- HfAs2O7 (P21/c), Co on Hf's site: r²SCAN with HSE06 band edges (remark: further charges may be stable) unpaired electrons (charge +1) 2, unpaired electrons (charge -1) 0.00, unpaired electrons (charge -2) 3